Within RPBE//rev-vdW-DF2, the reaction CH3CH2I* → C2H5* + I* on Ru(0001) precovered with 1.3 PhEt per nm² (1.59 nm² cell, PhEt: ethylbenzene) (remark: the clean surface's cell may differ in width) is found to have a transition-state destabilisation relative to the clean surface, both energies referenced to the gas (positive = less stable) of 0.64 eV.